First-principles data

Sr2Al7Ge (P4/mmm); DFT-r2SCAN; magnetization M 0.00 μ_B/atom